Calculated properties

PBE run on O₆Si₂Sn (C2) finished: Si–neighbour distance averaged over the 4 closest atoms = 1.646 angstrom
LDA run on Ge₃N₈SiZn₄ (P1) finished: Si–neighbour distance averaged over the 4 closest atoms = 1.751 angstrom